DFT results

We ran DFT (r2SCAN) on the P21/c monoclinic phase of HfO2 with Ce dopants occupying 6.25% of cation sites (film constrained in plane to the (111) net of the polar phase, biaxially strained by -1%, own lowest-energy orientation, alloy modeled by one Hf30Ce2O64 SQS) (remark: not checked against measurements; the monoclinic phase is strongly distorted) and found that its min(apc, bpc, cpc) is 5.066 Å, its intermediate pseudocubic lattice constant is 5.188 Å and its largest pseudocubic lattice parameter is 5.399 Å.